According to HSE, monoclinic Ga6P5As (P2) has a theoretical largest gap near E_F of 2.162 eV and a theoretical HOMO-LUMO gap of 2.162 eV.
According to PBE0+SOC, a neutral sulfur-on-tellurium antisite defect (site 4 of 4) in monoclinic Hf4SSe3Te4 (Pm) (supercell size: 24 atoms) has a theoretical largest gap near E_F of 0.645 eV and a theoretical HOMO-LUMO gap of 0.645 eV.
At the DD-r²SCANH level, substitutional titanium on the lutetium site (site 2 of 3) in monoclinic YLuO3 (Cm) (1 out of 6) shows a theoretical largest gap near E_F of 4.000 eV, a theoretical HOMO-LUMO gap of 4.000 eV, a total spin moment per cell of 1 Bohr magnetons and a largest single-site spin moment (m_max) of 0.781 Bohr magnetons.
According to HSE, Pb substituting for Al (next to 3 C) in Al6C3N2 (R-3m) (1 in 18) (remark: doubtful) has a theoretical largest gap near E_F of 0.848 eV, a total spin moment per cell of 0.500 Bohr magnetons and a largest single-site spin moment (m_max) of 0.010 Bohr magnetons.